Calculated properties

A surface N atom (bonded to 2 H and Si, and to Hf of the adsorbate; level with the adsorbate-free surface's top heavy atom) beside intact adsorbed HfI4 on a-Si3N4 with 4.3 NH2/nm² and 4.3 NH/nm² (0.86 nm⁻² coverage) was studied in r²SCAN ΔSCF on r²SCAN+rVV10 geometries (remark: its lab check passed, but had no case like this; one small patch, and a learned potential made the glass; the surface is metastable, as it has a lower form; at best metastable, as a reacted form is lower), where its N 1s core ionization energy (relative to the vacuum level of the surface with no adsorbate, calibrated using one experimental peak) equals 403.25 eV, its binding energy offset of the nitrogen 1s photoemission peak from the substrate's own peak equals 2.23 eV, its N 1s initial-state shift vs. the substrate line equals 1.78 eV and its screening component of the substrate-referenced nitrogen 1s binding-energy shift equals 0.45 eV.